Calculated properties

Compound & Space group & Case & Theory & Result \\
\hline
rhombohedral CSi$_3$ & #160 & +1.2% (0001) biaxial strain & DFT (PBEsol) & DOS near E$_F$ (about ±0.2 eV) 0.210 states/eV per atom; mean magnitude of the group velocity on the Fermi surface 7.366 10⁵ m/s; mean in-plane stress (negative in compression) 1.292 GPa \\
tetragonal Lu$_2$MgO$_4$ & #139 & - & AM05 & calculated E$_g$ 3.52 eV \\
cubic B$_4$SbP$_3$ & #215 & +3% biaxial strain in (110), no Poisson relaxation & GFN1-xTB (tight binding) & direction-averaged hole mass m$_h$ (harmonic mean) 0.184 m_e; elastic strain energy 25.50 meV/atom; mean in-plane stress (negative in compression) 9.755 GPa \\
Ag2GeO2 & C2/c & +3% uniaxial strain along [001], other dimensions held & DFT (PBEsol) & direction-averaged hole mass m$_h$ (harmonic mean) 0.861 m_e; elastic strain energy 3.980 meV/atom; axial stress under uniaxial loading (tensile positive) 2.974 GPa \\
cubic AuLi$_2$Ge & #216 & under uniaxial strain of -0.8% in the [001] direction & PET-OMAD-S (machine-learned potential) & elastic strain energy 0.071 meV/atom; axial stress under uniaxial loading (tensile positive) -0.213 GPa \\
trigonal ZnMgO$_2$ & #156 & - & DFT-LDA & atomic volume 11.5 Å3/atom \\
HfWSiPd & Pmmm & - & DFT (PBE) & DOS near E$_F$ (about ±0.2 eV) 0.560 states/eV per atom \\
CoNiCuAl & P4mm & - & MACE-MPA-0 (machine-learned potential) & elastic stiffness coefficient c$_{11}$ 150.0 GPa; elastic stiffness coefficient c$_{12}$ 176.0 GPa; elastic stiffness coefficient c$_{13}$ 141.4 GPa; elastic stiffness coefficient c$_{33}$ 192.4 GPa; elastic stiffness coefficient c$_{44}$ 104.8 GPa \\
monoclinic Cd$_4$S$_2$SeTe & #6 & external pressure of 1.5 GPa & DFT (PBEsol) & lattice constant a 6.954 Å; b-axis length 4.248 Å; unit-cell edge length c 7.342 Å; D$_{calc}$ 5.516 g cm⁻³; avg. NN distance r$_{NN}$ 2.553 Å; distance from tellurium to the closest atom in its first coordination shell 2.728 Å \\
rhombohedral zinc silicon nitride & #160 & -2% (0001) biaxial strain & DFT (PBE) & atomic volume 10.5 Å3/atom \\
orthorhombic Cd$_3$SeTe$_2$ & #44 & - & DFT-LDA & min. optical phonon freq. at Γ (imag. as negative) 34.46 1/cm \\
monoclinic aluminum orthotantalate & #12 & under uniaxial strain of +3% in the [010] direction & DFT (PBE) & elastic strain energy 8.742 meV/atom; axial stress under uniaxial loading (tensile positive) 7.829 GPa \\